First-principles data

Ag₃InHfTe₄ (space group P4̄3m, #215) | r²SCAN+rVV10 | minimum hafnium–tellurium bond distance d_min: 2.72 Å | minimum silver–tellurium bond distance d_min: 2.86 Å | minimum indium–tellurium bond distance d_min: 3.11 Å
K₂SCl₄ (space group I4/mmm, #139) | r²SCAN+rVV10 | atomic volume: 28 Å³/atom
CrSbI₆ (space group C2, #5) | r²SCAN+U+rVV10 | intralayer hole effective mass: 1.6 mₑ | DOS effective mass m*_DOS (holes): 2.0 mₑ | effective density of states in the valence band at 300 K: 7.2e+19 per cm³ | energy separation to the next valence band of the same spin: 0.47 eV | magnitude of the VBM offset between spin channels: 0.12 eV
AgIn₅Te₄Se₄ (space group P4̄2m, #111) | r²SCAN+rVV10 | formation energy per atom: -0.5 eV per atom
MnFe₂Pd₅ (space group Pbam, #55) | r²SCAN | Mn-3d N(E_F) per eV per Mn atom: 0.13 | Fe-3d N(E_F) per eV per Fe atom: 0.80 | Pd-4d N(E_F) per eV per Pd atom: 0.14
Ti₂V₄Fe₃C₃ (space group C2/c, #15) | r²SCAN | μ_0M: 0.44 T | spin polarization at the Fermi level: 17 %
NaAlAs₂O₇ (space group P2₁/c, #14) | r²SCAN | incompressibility: 94 GPa
Ba₂Pt₅Si₄ (space group C2/m, #12) | r²SCAN | reflectivity for light of wavelength 450 nm: 39 % | reflectivity for light of wavelength 550 nm: 42 % | reflectivity for light of wavelength 633 nm: 45 % | reflectivity for light of wavelength 650 nm: 45 %
Au₅AlBi (space group P4/mmm, #123) | r²SCAN | free-carrier plasma frequency: 6.35 eV | root mean square (RMS) electron velocity on the Fermi surface: 9.75 ×10⁵ m/s | interconnect figure of merit ρλ: 12.4 ×10⁻¹⁶ Ω m² | minimum plasma frequency: 5.79 eV | largest principal value of ω_p: 6.61 eV | electrical resistivity times electron mean free path (ρ·λ) for transport along the best axis: 11.5 ×10⁻¹⁶ Ω m²
Ti2Pd5Pt (space group Pbam) | r²SCAN | minimum titanium–platinum bond distance d_min: 2.73 Å | first-neighbor distance r(Pd–Pd): 2.75 Å
LaInGaSn (space group Pmmm, #47) | r²SCAN | In 5p orbital occupancy per atom: 1.7 | centroid of the occupied In 5p PDOS (E_F = 0): -2.89 eV | Ga 4s orbital occupancy per atom: 1.3 | centroid of the occupied Ga 4s PDOS (E_F = 0): -5.39 eV | Ga 4p orbital occupancy per atom: 1.7 | centroid of the occupied Ga 4p PDOS (E_F = 0): -2.40 eV
Y₂Zr₄Ga₃C₃ (space group C2/c, #15) | r²SCAN | minimum zirconium–carbon bond distance d_min: 2.28 Å | minimum yttrium–carbon bond distance d_min: 2.52 Å | minimum zirconium–gallium bond distance d_min: 2.92 Å